{"compound": "Si(100)-(2×1) with the dangling bond of each dimer atom saturated by H", "system": "band of the bend of SiH bonded to three Si (2 modes per cell) at the reacting site before the step Si-H* + Si(nPr)(OMe)3 → Si-Si(nPr)(OMe)2* + MeOH, in-plane cell area of 1.2 nm²", "method": "r²SCAN+rVV10", "remark": "not checked against measurements; this method's intensities are noisy on Si and Ge, and weak ones by twofold or more", "IR intensity per cell with the field normal to the surface [km/mol]": 0.9}